DFT results

Pb24O23Se (Amm2) was studied in HSE06+D3, where its E_f equals -1.00 eV atom⁻¹.

Fe₂TiO₅ (No. 63) was studied in HSE06, where its E_f equals -2.29 eV atom⁻¹. In the lab, it shows a formation enthalpy of -1753.5 kJ/mol (pseudobrookite, 298 K).

Fe₆Ga₂B (No. 225) was studied in r2SCAN, where its E_f equals -0.02 eV atom⁻¹.

Within r2SCAN+U, Li6Ni9(PO4)8 (P-1) is found to have an E_f of -2.14 eV atom⁻¹.

EuZn₅ (No. 191) was studied in r2SCAN+rVV10, where its E_f equals -0.29 eV atom⁻¹.

Within r2SCAN+rVV10, ZnNiSi₂O₆ (No. 15) is found to have an E_f of -2.41 eV atom⁻¹.

Within r2SCAN+rVV10, Ag₆MgS₄ (No. 137) is found to have an E_f of -0.34 eV atom⁻¹.

Within PBEsol, Hf₃AlC (No. 63) is found to have an E_f of -0.62 eV atom⁻¹.

Within HSE06, Ba₄HfTi₃O₁₂ (No. 160) (without spin polarization) is found to have an E_f of -3.28 eV atom⁻¹.

forsterite (Mg₂SiO₄) (without spin polarization) was studied in r2SCAN+rVV10, where its E_f equals -3.14 eV atom⁻¹. Experiment gives Mg2SiO4 (Pnma) a formation enthalpy of -2174 kJ/mol (298 K).

Within r2SCAN+rVV10, RbLi₂AsSe₄ (No. 121) is found to have an E_f of -0.89 eV atom⁻¹.

CaCu₂V₂O₈ (No. 14) was studied in r2SCANh, where its E_f equals -2.21 eV atom⁻¹.

Within r2SCAN, Mg₂Ag₅Cd₅ (No. 12) is found to have an E_f of -0.10 eV atom⁻¹.

Within r2SCAN+rVV10, Al2GeTe (Pmc21) is found to have an E_f of -0.24 eV atom⁻¹.

CuAlSnSe₄ (No. 82) was studied in r2SCAN, where its E_f equals -0.60 eV atom⁻¹.

Within HSE06, La₂SF₄ (No. 164) is found to have an E_f of -3.58 eV atom⁻¹.

DyZrSb (I4/mmm) was studied in r2SCAN, where its E_f equals -0.94 eV atom⁻¹.

Within r2SCAN, Mg₄Sb₂O₉ (No. 165) is found to have an E_f of -2.38 eV atom⁻¹.

Within r2SCAN, In3Se2S2 (R-3m) is found to have an E_f of -0.63 eV atom⁻¹.

Within r2SCAN+rVV10, La₃SbO (No. 221) is found to have an E_f of -1.80 eV atom⁻¹.

Within r2SCAN, Ti₂SnO₆ (No. 162) is found to have an E_f of -2.79 eV atom⁻¹.

BaMn₂Fe₄O₁₁ (No. 9) was studied in r2SCAN+U, where its E_f equals -1.98 eV atom⁻¹.

Within r2SCAN+rVV10, Cs₃TiTe₃ (No. 12) is found to have an E_f of -1.19 eV atom⁻¹.

Hf₄NiIr (No. 97) was studied in r2SCAN, where its E_f equals -0.53 eV atom⁻¹.